Simulation summary

compound & space group & system & theory & remark & formation energy [eV/atom] \\
\hline
Al$_{3}$Co$_{3}$Li$_{3}$NbV$_{2}$ & Imm2 & - & DFT-HSE06 & - & -0.2 \\
Au$_{2}$Hf$_{3}$Nb$_{2}$Ta & I4mm & - & MS1 & - & -0.3 \\
Al$_{2}$C$_{4}$TiV$_{5}$ & P3m1 & - & mBEEF & doubtful: it includes the strain energy of another functional's geometry & -0.6 \\
Hf$_{2}$MnRh & P4/mmm & - & RPA@r²SCAN & - & -0.6 \\
Ga$_{2}$NiRh$_{3}$ & P$\bar{3}$m1 & - & rMS-RPBEl & doubtful: it includes the strain energy of another functional's geometry & -0.5 \\
ordered CuGa$_{0.5}$Al$_{0.5}$Se$_{0.5}$S$_{1.5}$ & P1 & - & GAM & - & -0.4 \\
ordered Mg$_{0.75}$Hg$_{0.25}$S & P$\bar{4}$3m & - & vdW-DF-cx & - & -1.3 \\
At$_{2}$Cs$_{2}$Na$_{2}$O & I4/mmm & - & DFT-r2SCAN & - & -1.5 \\
Na$_{2}$NiO$_{2}$ & R$\bar{3}$m & - & vdW-DF-cx & doubtful: it includes the strain energy of another functional's geometry & -1.0 \\
Al4N3As & R-3m & - & PET-OMAD-S (machine-learned potential) & - & -0.8 \\
SnPtS4 & P3m1 & 1 + 1 superlattice & PET-MAD-S 1.6+D3(BJ) (machine-learned potential) & - & -0.6 \\
MgS$_{2}$Sn & P6$_{3}$mc & - & DFT (LDA) & - & -0.9 \\
Ge$_{3}$SSe$_{2}$ & C2/c & - & WC & doubtful: it includes the strain energy of another functional's geometry & -0.3 \\
Rb2LiScCl6 & Fm-3m & - & DFT-r2SCAN & - & -2.3 \\
Ag$_{2}$Ca$_{4}$CoCuN$_{2}$ & I4/mmm & - & DFT (LDA) & doubtful: it includes the strain energy of another functional's geometry & -0.6 \\
LiBaScP2 & I-4m2 & - & DFT-HSE06 & - & -1.3 \\